Computed values

When HfPd2Zn in P63/mmc, no. 194 is calculated with PBEsol, the min. optical phonon freq. at Γ (imag. as negative) is 71.62 cm-1, the phonon-limited in-plane resistivity ρab at 300 K is 17.52 μΩ·cm, the e-ph resistivity at 300 K (I ∥ c) is 19.48 μΩ·cm, the e-ph coupling constant is 0.344 and the electronic MFP λe (T = 300 K) is 7.386 nm.
When Hf2GeN in P63/mmc is calculated with PBEsol, the min. optical phonon freq. at Γ (imag. as negative) is 62.92 cm-1.
When Al2Se5 in I4/m, no. 87 (+1% (001) biaxial strain, out-of-plane dimension fixed) is calculated with PBEsol+D3(BJ)-ATM, the min. optical phonon freq. at Γ (imag. as negative) is 99.92 cm-1, the mean high-frequency relative permittivity is 10.90, the mean long-wavelength refractive index is 3.301 and the birefringence (ne − no) is -0.862.
We ran r2SCAN+D3(BJ) on Hf2TaSe3Te3 in P3m1 (-4.5% biaxial strain in the (0001) plane, other dimensions held) and found that its min. optical phonon freq. at Γ (imag. as negative) is 21.52 cm-1.
We ran r2SCAN on HfTiN2S in I4mm (+1% biaxial strain in the (001) plane, other dimensions held) and found that its min. optical phonon freq. at Γ (imag. as negative) is 72.35 cm-1.
We ran r2SCAN on InGa5P3Sb3 in P3m1 (at 3 GPa) and found that its min. optical phonon freq. at Γ (imag. as negative) is 24.91 cm-1.
When MgZnO2 in P4/mmm, no. 123 (-3% axial strain in the [110] direction) is calculated with PBEsol, the min. optical phonon freq. at Γ (imag. as negative) is 166.8 cm-1, the κl,avg (300 K) is 17.90 W/mK, the κL perpendicular to c at 300 K is 19.25 W/mK, the lattice thermal conductivity parallel to c (300 K) is 15.20 W/mK and the mean phonon thermal conductivity κph at 300 K, excluding phonon-isotope scattering is 18.40 W/mK.
When mercury selenide (HgSe) in Pnma, no. 62 is calculated with rVV10, the min. optical phonon freq. at Γ (imag. as negative) is 14.85 cm-1.
When WAl3 in Pm-3m, no. 221 (constrained to the TiAl3 lattice) is calculated with vdW-DF3-opt2, the min. optical phonon freq. at Γ (imag. as negative) is 168.2 cm-1.
When TiTaPd2Si2 in Amm2, no. 38 is calculated with r2SCAN, the min. optical phonon freq. at Γ (imag. as negative) is 92.05 cm-1.
When Cs2TlCl3 in Immm, no. 71 (-0.75% biaxial strain parallel to (001)) is calculated with r2SCAN, the min. optical phonon freq. at Γ (imag. as negative) is -44.30 cm-1.
When MgCeSn in I4/mmm, no. 139 is calculated with HSE06 (remark: doubtful), the min. optical phonon freq. at Γ (imag. as negative) is 65.50 cm-1.
When Mg2Zn4SeTe5 in P3m1, no. 156 is calculated with PBEsol, the min. optical phonon freq. at Γ (imag. as negative) is 22.37 cm-1.
We ran PBEsol on Rb2PdF2Br2 in Pmm2 (on the lattice of Rb2PdF2Cl2) and found that its min. optical phonon freq. at Γ (imag. as negative) is 54.90 cm-1.
We ran PBEsol on MgScCu4 in F-43m, no. 216 and found that its min. optical phonon freq. at Γ (imag. as negative) is 117.1 cm-1.
When HfNiGe in P63mc, no. 186 is calculated with PET-OMat-S (machine-learned potential), the min. optical phonon freq. at Γ (imag. as negative) is 106.9 cm-1.
We ran PBEsol on CsRbOsO4 in I-4, no. 82 and found that its min. optical phonon freq. at Γ (imag. as negative) is 48.43 cm-1, its mean high-frequency relative permittivity is 2.521 and its mean long-wavelength refractive index is 1.588.
When AuIn2 in Fm-3m, no. 225 (+0.75% axial strain in the [110] direction) is calculated with CHGNet 0.3.0 (machine-learned potential), the min. optical phonon freq. at Γ (imag. as negative) is 62.03 cm-1.
We ran r2SCAN on MgAg5 in F-43m and found that its min. optical phonon freq. at Γ (imag. as negative) is -40.22 cm-1.
We ran PBEsol+D3(BJ)-ATM on MgTe in F-43m (-1% uniaxial strain along [001]) and found that its min. optical phonon freq. at Γ (imag. as negative) is 248.9 cm-1, its mean high-frequency relative permittivity is 5.618, its mean long-wavelength refractive index is 2.370 and its birefringence (ne − no) is -0.005.
When GaAl3N3As in P3m1, no. 156 (-2.4% (0001) biaxial strain, out-of-plane dimension fixed) is calculated with PET-OMAD-S (machine-learned potential), the min. optical phonon freq. at Γ (imag. as negative) is 78.81 cm-1.
We ran HSE06+D3(BJ) on LiCuHfBr6 in R3 and found that its min. optical phonon freq. at Γ (imag. as negative) is 41.91 cm-1.
We ran HSE06 on Ca2ZnC3N6 in C2/m, no. 12 (at 16 GPa) and found that its min. optical phonon freq. at Γ (imag. as negative) is 54.07 cm-1.
We ran B3LYP on defect chalcopyrite manganese gallium selenide (-1.2% biaxial strain parallel to (001)) and found that its min. optical phonon freq. at Γ (imag. as negative) is 76.72 cm-1.
When LuCuSnS3 in P21/m is calculated with SevenNet-l3i5 (machine-learned potential), the min. optical phonon freq. at Γ (imag. as negative) is 35.77 cm-1.
We ran vdW-DF-cx on SrV2PdSe8 in P-3 and found that its min. optical phonon freq. at Γ (imag. as negative) is 33.56 cm-1.
We ran PET-MAD-S 1.6+D3(BJ) (machine-learned potential) on In3GaN2As2 in Cm, no. 8 (-0.5% biaxial strain parallel to (010)) and found that its min. optical phonon freq. at Γ (imag. as negative) is 53.40 cm-1.
When BaPb2S3 in P-3m1, no. 164 is calculated with PET-OMat-S (machine-learned potential), the min. optical phonon freq. at Γ (imag. as negative) is 30.69 cm-1.
When BaTiV2O8 in P-3m1 is calculated with PBEsol, the min. optical phonon freq. at Γ (imag. as negative) is 27.01 cm-1, the mean high-frequency relative permittivity is 4.702, the mean long-wavelength refractive index is 2.168 and the birefringence (ne − no) is -0.163.
When ScAgCuIn in F-43m, no. 216 (-1% biaxial strain parallel to (001)) is calculated with HSE06, the min. optical phonon freq. at Γ (imag. as negative) is 105.0 cm-1.
We ran PBEsol on MgCd2HgSeTe3 in Cm, no. 8 and found that its min. optical phonon freq. at Γ (imag. as negative) is 24.20 cm-1.
We ran r2SCAN on LiGaSiSe4 in I-4, no. 82 and found that its min. optical phonon freq. at Γ (imag. as negative) is 69.88 cm-1, its mean high-frequency relative permittivity is 5.434, its mean long-wavelength refractive index is 2.331 and its birefringence (ne − no) is 0.047.